{"formula": "ZnGe2Se", "sg": "R3m", "case": "(11-26) surface", "xc": "r²SCAN+rVV10", "remark": "may be polar", "surface formation energy [J/m²]": 0.94}
{"formula": "GaAlS3", "sg": "Cc", "xc": "r²SCAN", "ρ [g/cm^3]": 2.92, "ΔE vs. competing phases [meV atom⁻¹]": 10, "cohesion energy [eV atom⁻¹]": 4.08}
{"formula": "Ag2FeMnNi4O24P6Pd2", "sg": "#5", "xc": "r²SCAN+U", "formation energy from the elements [eV atom⁻¹]": -1.90}
{"formula": "BaSr2(AsO4)2", "sg": "R-3m", "case": "(01-18) surface", "xc": "r²SCAN", "surface formation energy [J/m²]": 0.73}
{"formula": "Al6WO12", "sg": "P1", "case": "(001) surface", "xc": "r²SCAN", "surface formation energy [J/m²]": 1.54}
{"formula": "trirutile Cr2MoO6", "xc": "r²SCAN+U", "theoretical energy gap [eV]": 1.14}
{"formula": "GeHgTe4Zn", "sg": "#82", "case": "temperature: 300", "xc": "Boltzmann equation in PET-MAD, on a structure that the potential relaxed and DFT didn't", "relative weight of the Wigner coherence term in κ_lat at 300 K (BTE with an ML interatomic potential) [%]": 2.58, "Γ_4ph/Γ_total of heat-carrying modes (300 K, BTE, ML potential) [%]": 15.3, "Λ_50 at 300 K (phonon BTE, MLIP) [nm]": 85.7, "BTE-calculated a-axis lattice thermal conductivity κ_L at T = 300 K using a machine learning potential (MLP) [W/m·K]": 1.60, "phononic thermal conductivity κ_ph parallel to the crystallographic b axis at 300 K from the BTE with a machine learning potential (MLP) [W/m·K]": 1.60, "c-axis phonon thermal conductivity κ_ph at T = 300 K (Boltzmann transport equation, MLFF) [W/m·K]": 1.78}
{"formula": "Ag3Hg2In", "sg": "#13", "xc": "r²SCAN", "ρ [g/cm^3]": 11.77, "ΔE vs. competing phases [meV atom⁻¹]": 54, "cohesion energy [eV atom⁻¹]": 1.97, "density of states at the Fermi energy [per eV per atom]": 0.28}
{"formula": "GeH3Si", "sg": "#12", "case": "wavelength: 355, thickness: 2000, diameter: 50, bias: 3, gap: HSE06, bands: semilocal", "xc": "a photodiode's simulation (drift-diffusion, with HSE06's gap and AMSET on r²SCAN's bands)", "bandwidth (BW) as a photodiode [GHz]": 10.55, "QE (λ = 355 nm) [%]": 100, "bandwidth-efficiency product (BEP) [GHz]": 10.55, "saturation photocurrent per unit area [A/cm²]": 389.9}
{"formula": "B4C3HfTi4", "sg": "#164", "xc": "r²SCAN", "modulus of rigidity [GPa]": 223, "modulus of elasticity in tension [GPa]": 517}
{"formula": "PdSSe", "sg": "#19", "case": "(001) slab", "xc": "r²SCAN+rVV10", "surface formation energy [J/m²]": 0.24}
{"formula": "CuIn2S4", "sg": "#227", "xc": "r²SCAN", "magnetic moment [μB/atom]": 0.00}